Q: What does r2SCAN meta-GGA give for tetragonal TiSn2O4 [No. 135]?
A: The density is 5.38 g/cm³.

Q: What does r2SCAN+rVV10 give for orthorhombic BaAuF [No. 63] (remark: elastically unstable)?
A: The density is 8.19 g/cm³.

Q: What does r2SCAN meta-GGA give for tetragonal Ag2RuF6 [No. 136]?
A: The density is 5.10 g/cm³.

As measured, Al2(PO4)(OH)3 (C2/m) has a density of 2.702 g/cm³ (augelite, calculated from X-ray cell).
Q: What does r2SCAN meta-GGA give for Al2(PO4)(OH)3 [C2/m]?
A: The density is 2.68 g/cm³.